tetragonal ScPd9Al2 (space group P4/mmm, no. 123)
functional: DFT (r2SCAN)
permittivity at 633 nm (ε1): 3.0
permittivity at 633 nm (ε2): 25

tetragonal MgNi2Zn2 (space group P4/mbm, no. 127)
functional: DFT (r2SCAN)
permittivity at 633 nm (ε1): -4.5
permittivity at 633 nm (ε2): 15

monoclinic Mg3Ag4Ga2 (space group C2/m, no. 12)
functional: DFT (r2SCAN)
permittivity at 633 nm (ε1): -16
permittivity at 633 nm (ε2): 21

rhombohedral Y3HfAl8 (space group R3m, no. 160)
functional: DFT (r2SCAN)
permittivity at 633 nm (ε1): 5.3
permittivity at 633 nm (ε2): 37

tetragonal LaMg2PtSi (space group I4mm, no. 107)
functional: DFT (r2SCAN)
permittivity at 633 nm (ε1): -6.9
permittivity at 633 nm (ε2): 24

monoclinic Y6PtTe5 (space group C2/m, no. 12)
functional: r2SCAN+rVV10
permittivity at 633 nm (ε1): 3.9
permittivity at 633 nm (ε2): 6.3

hexagonal SrCu2Au3 (space group P6/mmm, no. 191)
functional: DFT (r2SCAN)
permittivity at 633 nm (ε1): -9.1
permittivity at 633 nm (ε2): 7.6

hexagonal CaSiB (space group P-6m2, no. 187)
functional: DFT (r2SCAN)
permittivity at 633 nm (ε1): 2.5
permittivity at 633 nm (ε2): 4.5

rhombohedral Y4Ag3Ga (space group R-3m, no. 166)
functional: DFT (r2SCAN)
permittivity at 633 nm (ε1): -0.77
permittivity at 633 nm (ε2): 11

CsCl-type MgRh (space group Pm-3m, no. 221)
functional: DFT (r2SCAN)
permittivity at 633 nm (ε1): -4.9
permittivity at 633 nm (ε2): 10

hexagonal Zr6NiP2 (space group P-62m, no. 189)
functional: DFT (r2SCAN)
permittivity at 633 nm (ε1): 1.8
permittivity at 633 nm (ε2): 20

beta-Zr
functional: DFT (r2SCAN)
permittivity at 633 nm (ε1): -5.7
permittivity at 633 nm (ε2): 8.7

tetragonal Hf2ZrPd (space group P4/mmm, no. 123)
functional: DFT (r2SCAN)
permittivity at 633 nm (ε1): -12
permittivity at 633 nm (ε2): 26

SrMg4AgZn2 (space group R-3m)
functional: DFT (r2SCAN)
permittivity at 633 nm (ε1): -20
permittivity at 633 nm (ε2): 20

hexagonal HfRe2 (space group P63/mmc, no. 194)
functional: DFT (r2SCAN)
permittivity at 633 nm (ε1): -1.6
permittivity at 633 nm (ε2): 39

tetragonal SrAg2Al2 (space group P4/nmm, no. 129)
functional: DFT (r2SCAN)
permittivity at 633 nm (ε1): -15
permittivity at 633 nm (ε2): 13

Sr3ScTi2O9 (space group P-3m1)
functional: DFT (r2SCAN)
permittivity at 633 nm (ε1): 3.9
permittivity at 633 nm (ε2): 0.05

cubic ordered Mg0.5Zn0.5Ni2 (space group F-43m, no. 216)
functional: DFT (r2SCAN)
permittivity at 633 nm (ε1): -10
permittivity at 633 nm (ε2): 19

orthorhombic Ag2Nb3TeSe6 (space group Amm2, no. 38)
functional: DFT (r2SCAN)
permittivity at 633 nm (ε1): 10
permittivity at 633 nm (ε2): 9.7

Ca2ZrTiAs4 (space group P2/m)
functional: DFT (r2SCAN)
permittivity at 633 nm (ε1): 2.4
permittivity at 633 nm (ε2): 9.1

Sr3Cu2In9 (space group Immm)
functional: DFT (r2SCAN)
permittivity at 633 nm (ε1): -3.4
permittivity at 633 nm (ε2): 24

tetragonal PdCuSn (space group I4mm, no. 107)
functional: DFT (r2SCAN)
permittivity at 633 nm (ε1): -10
permittivity at 633 nm (ε2): 9.6

trigonal PtAuSn2 (space group P-3m1, no. 164)
functional: DFT (r2SCAN)
permittivity at 633 nm (ε1): -15
permittivity at 633 nm (ε2): 26

tetragonal BaPdInGe2 (space group I4mm, no. 107)
functional: DFT (r2SCAN)
permittivity at 633 nm (ε1): -5.0
permittivity at 633 nm (ε2): 12

trigonal La3GeS2 (space group P-3m1, no. 164)
functional: r2SCAN+rVV10
permittivity at 633 nm (ε1): 2.8
permittivity at 633 nm (ε2): 6.6

La3ScNi8 (space group R3m)
functional: DFT (r2SCAN)
permittivity at 633 nm (ε1): -0.69
permittivity at 633 nm (ε2): 27

orthorhombic Y5NbRu6 (space group Immm, no. 71)
functional: DFT (r2SCAN)
permittivity at 633 nm (ε1): 1.6
permittivity at 633 nm (ε2): 18

Ba2Zn5In (space group Cmcm)
functional: DFT (r2SCAN)
permittivity at 633 nm (ε1): -8.6
permittivity at 633 nm (ε2): 11

Mg3Ir3Ga2B (space group P-62m)
functional: DFT (r2SCAN)
permittivity at 633 nm (ε1): 8.2
permittivity at 633 nm (ε2): 15

tetragonal Ba2Ag2Au4Al (space group I4/mmm, no. 139)
functional: DFT (r2SCAN)
permittivity at 633 nm (ε1): -6.4
permittivity at 633 nm (ε2): 12

Ti5FeIr4 (space group P4/mmm)
functional: DFT (r2SCAN)
permittivity at 633 nm (ε1): 12
permittivity at 633 nm (ε2): 26

hexagonal TiRhPd (space group P63/mmc, no. 194)
functional: DFT (r2SCAN)
permittivity at 633 nm (ε1): 18
permittivity at 633 nm (ε2): 40